formula & space group & system & theory & remark & result \\
\hline
overlayer of I atoms on hexagonal MoSi$_{2}$(10-11) (Si termination) & - & 1.07 nm² cell & rev-vdW-DF2 & not checked against measurements; the surface itself rearranges & adsorbate formation energy averaged over the layer, 7.5 nm⁻², with the chemical potential set by I2(g) -1.12 eV; adsorbate formation energy averaged over the layer, 8.4 nm⁻², with the chemical potential set by I2(g) -1.03 eV \\
5-layer stack of WSe2 in AbA BcB CaC AcA CbC stacking & - & sites lettered from the bottom, anions in capitals & DFT (LDA) & not checked against measurements & fixed lattice constant (a = a$_{monolayer}$) 3.252 Å; electrostatic potential step Δφ across the slab (vacuum above minus below) -198.4 mV; OOP 2D polarization (positive when pointing up) -1.757 pC/m \\
single Ti atom on free-standing graphene with a V_C monovacancy, 6% biaxial tensile strain & - & at the transition state for passing through & r2SCAN+rVV10 & - & out-of-plane distance from the center plane of the sheet 0.00 Å; Bader charge of Ti 1.81 e; atomic moment of titanium by Hirshfeld analysis 0.00 Bohr magnetons; net spin moment 0 Bohr magnetons; minimum Ti–C distance 1.87 Å; deformation energy, E$_{def}$, of the 2D sheet 0.52 eV \\
free-standing (101) slab of polar orthorhombic (Pca21) ZrO$_{2}$ with 8 cation layers & - & polar axis c, with 1 × (NH2⁻ added on the positive face and H⁺ added on the negative face) per 37 Å² cell & r2SCAN+rVV10 & not checked against measurements & surface energy per unit area (mean of both faces, relative to the crystal and free NH3 at 0 K) 1.55 J/m^2; excess energy over the bulk monoclinic (P21/c) polymorph and free NH$_{3}$ molecules at 0 K 483.7 meV per cation; relative energy of the parent bulk polymorph, referenced to bulk monoclinic P21/c 34.8 meV per cation; E(products) − E(reactants) per pair of charges put on the faces when the bare slab takes up NH$_{3}$ -2.736 eV \\
InGaZnO$_{4}$ with an amorphous structure & - & Zn atom (bonded to 4 O at 1.87 to 2.14 Å), defect-free, quenched sample 3 & r2SCAN with semicore states & such values missed their lab check; a learned potential made the glass & zinc-67 quadrupolar coupling C_Q -25.5 MHz \\
RhSi & P2$_{1}$3, #198 & freestanding 1.08-nm-thick (111)-oriented thin film, 16 atomic layers, unlike faces with the top one Rh-terminated and cut 0.81 Å above the next Si layer, 300 K, current along [10-1] & PBEsol on rescaled r2SCAN geometries & not checked against measurements & width-normalized ballistic conductance at ΔE$_{F}$ = -0.2 eV 2.75 G₀/nm; width-normalized ballistic conductance at ΔE$_{F}$ = -0.1 eV 3.31 G₀/nm; width-normalized ballistic conductance at ΔE$_{F}$ = +0.1 eV 1.83 G₀/nm; width-normalized ballistic conductance at ΔE$_{F}$ = +0.2 eV 1.24 G₀/nm \\
the gas-phase reaction Al(CH3CH(CH2)CH3)2(CH3O) → Al(CH3O) + CH3CH(CH3)CH2CH2CH(CH3)CH3 & - & - & optB88-vdW//PBE0-D3(BJ) & not checked against measurements & ΔH$_{rxn}$ at 298 K 71.3 kJ mol⁻¹ \\
gas-phase dissociative ionization e⁻ + AsH2(vinyl) → AsH(vinyl) + H⁺ + 2 e⁻ & - & - & ωB97M-V//ωB97X-D3(BJ) & not checked against measurements & 0 K thermochemical limit for the reaction 16.39 eV \\
monoclinic HfO$_{2}$ & - & Br substitutional on O (BrO), on the O site with 3 Hf neighbours at a mean 2.08 Å, net spin 0 μB at charge +1 and 1 μB at charge 0 & HISS & from an extrapolated curve; such values missed their lab check & reorganisation energy λ for q = 0, starting at the q = +1 equilibrium geometry 0.81 eV; mean number of phonons emitted (Huang–Rhys factor) on relaxing in charge state 0 from the charge +1 geometry 21 \\
the gas-phase dissociative electron attachment e⁻ + CF3CF2CH3 → CF3CF2CH2 + H⁻ & - & parent molecule: 1,1,1,2,2-pentafluoropropane & B2GP-PLYP-D3(BJ)//ωB97X-D3(BJ) & not checked against measurements & 0 K thermochemical limit for the reaction 3.88 eV \\
*Ni(PF$_{3}$)$_{2}$ → *Ni(PF$_{3}$) + *PF$_{3}$ on the Si-terminated (111) facet of NiSi$_{2}$ & - & - & rev-vdW-DF2 & this method puts whole depositions too far uphill & reaction energy relative to isolated adsorbed species, without coadsorbate interactions -0.03 eV \\
Ga$_{2}$O$_{3}$ with an amorphous structure & - & Ga atom (neighbours O at 1.87, 1.90, 1.97, 2.02 and 2.07 Å; nearest metal Ga at 2.96 Å; 4.14 Å from the defect) at an O vacancy (charge +1; the missing O was bonded to 3 Ga; nearest metals Ga at 1.7 Å, Ga at 2.0 Å, Ga at 2.3 Å, Ga at 3.1 Å and Ga at 3.2 Å) & LAK on r2SCAN geometries & a learned potential made the glass; this form is never the stable one in HSE06 & s-like net spin within the atom's PAW radius 0.003 electrons; p-electron spin moment of the atom within its PAW sphere 0.003 electrons; d spin density integrated over the atom's PAW sphere 0.001 electrons \\